DFT results

DFT (r2SCAN) run on rhombohedral BaPt2Cu (R3m, no. 160) finished: absorption of a small sphere in water (400 to 700 nm) = 17 μm²/μm³, absorption of a small sphere in water (700 to 1350 nm) = 5.6 μm²/μm³
DFT (r2SCAN) run on orthorhombic Ba2Zn5In (Cmcm, no. 63) finished: absorption of a small sphere in water (400 to 700 nm) = 24 μm²/μm³, absorption of a small sphere in water (700 to 1350 nm) = 4.8 μm²/μm³
DFT (r2SCAN) run on orthorhombic Pt5Ga (Cmmm, no. 65) finished: absorption of a small sphere in water (400 to 700 nm) = 12 μm²/μm³, absorption of a small sphere in water (700 to 1350 nm) = 3.4 μm²/μm³
DFT (r2SCAN) run on tetragonal Zr2Ni2Pd (P4/mbm, no. 127) finished: absorption of a small sphere in water (400 to 700 nm) = 13 μm²/μm³, absorption of a small sphere in water (700 to 1350 nm) = 5.4 μm²/μm³
DFT (r2SCAN) run on orthorhombic HfZr5In6 (Immm, no. 71) finished: absorption of a small sphere in water (400 to 700 nm) = 14 μm²/μm³, absorption of a small sphere in water (700 to 1350 nm) = 6.8 μm²/μm³
r2SCAN+rVV10 run on tetragonal SrAg2BiSb (P4/nmm, no. 129) finished: absorption of a small sphere in water (400 to 700 nm) = 13 μm²/μm³, absorption of a small sphere in water (700 to 1350 nm) = 10 μm²/μm³
r2SCAN+rVV10 run on SrGaSb (Pnma) finished: absorption of a small sphere in water (400 to 700 nm) = 12 μm²/μm³, absorption of a small sphere in water (700 to 1350 nm) = 4.8 μm²/μm³
DFT (r2SCAN) run on VIr2Pt (Ama2) finished: absorption of a small sphere in water (400 to 700 nm) = 5.8 μm²/μm³, absorption of a small sphere in water (700 to 1350 nm) = 2.7 μm²/μm³
DFT (r2SCAN) run on TiSb2 (I4/mcm) finished: absorption of a small sphere in water (400 to 700 nm) = 7.7 μm²/μm³, absorption of a small sphere in water (700 to 1350 nm) = 2.7 μm²/μm³
DFT (r2SCAN) run on tetragonal Nb2VFe (P4/mmm, no. 123) finished: absorption of a small sphere in water (400 to 700 nm) = 11 μm²/μm³, absorption of a small sphere in water (700 to 1350 nm) = 3.6 μm²/μm³
DFT (r2SCAN) run on YIrGe (P-62m) finished: absorption of a small sphere in water (400 to 700 nm) = 16 μm²/μm³, absorption of a small sphere in water (700 to 1350 nm) = 4.5 μm²/μm³
r2SCAN+rVV10 run on trigonal ordered Ba0.5Sr0.5AuSb (P-3m1, no. 164) finished: absorption of a small sphere in water (400 to 700 nm) = 14 μm²/μm³, absorption of a small sphere in water (700 to 1350 nm) = 2.5 μm²/μm³
DFT (r2SCAN) run on Ba2Sr3InGa5 (P-6m2) finished: absorption of a small sphere in water (400 to 700 nm) = 19 μm²/μm³, absorption of a small sphere in water (700 to 1350 nm) = 6.6 μm²/μm³
DFT (r2SCAN) run on Ta2Ru3Ga (P4/mmm) finished: absorption of a small sphere in water (400 to 700 nm) = 7.5 μm²/μm³, absorption of a small sphere in water (700 to 1350 nm) = 4.6 μm²/μm³
DFT (r2SCAN) run on cubic ScCu4Ga (F-43m, no. 216) finished: absorption of a small sphere in water (400 to 700 nm) = 13 μm²/μm³, absorption of a small sphere in water (700 to 1350 nm) = 1.4 μm²/μm³
DFT (r2SCAN) run on orthorhombic Mg5Pd (Cmmm, no. 65) finished: absorption of a small sphere in water (400 to 700 nm) = 10 μm²/μm³, absorption of a small sphere in water (700 to 1350 nm) = 4.2 μm²/μm³
DFT (r2SCAN) run on cubic YScAgIn (F-43m, no. 216) finished: absorption of a small sphere in water (400 to 700 nm) = 18 μm²/μm³, absorption of a small sphere in water (700 to 1350 nm) = 6.7 μm²/μm³
DFT (r2SCAN) run on tetragonal Pd2CuAl3 (P4/mmm, no. 123) finished: absorption of a small sphere in water (400 to 700 nm) = 20 μm²/μm³, absorption of a small sphere in water (700 to 1350 nm) = 5.0 μm²/μm³
DFT (r2SCAN) run on monoclinic Ag6Au5Ga (C2/m, no. 12) finished: absorption of a small sphere in water (400 to 700 nm) = 34 μm²/μm³, absorption of a small sphere in water (700 to 1350 nm) = 1.3 μm²/μm³
DFT (r2SCAN) run on tetragonal LaCoRuP2 (I-4m2, no. 119) finished: absorption of a small sphere in water (400 to 700 nm) = 17 μm²/μm³, absorption of a small sphere in water (700 to 1350 nm) = 6.6 μm²/μm³
DFT (r2SCAN) run on monoclinic PdGa3Sn (P21/m, no. 11) finished: absorption of a small sphere in water (400 to 700 nm) = 7.4 μm²/μm³, absorption of a small sphere in water (700 to 1350 nm) = 2.3 μm²/μm³
DFT (r2SCAN) run on rhombohedral YMgPt4Al2 (R-3m, no. 166) finished: absorption of a small sphere in water (400 to 700 nm) = 23 μm²/μm³, absorption of a small sphere in water (700 to 1350 nm) = 3.5 μm²/μm³
DFT (r2SCAN) run on monoclinic Ca3Cu2Ge4 (C2/m, no. 12) finished: absorption of a small sphere in water (400 to 700 nm) = 14 μm²/μm³, absorption of a small sphere in water (700 to 1350 nm) = 8.0 μm²/μm³
DFT (r2SCAN) run on tetragonal CaAg2Ge2 (I4/mmm, no. 139) finished: absorption of a small sphere in water (400 to 700 nm) = 16 μm²/μm³, absorption of a small sphere in water (700 to 1350 nm) = 12 μm²/μm³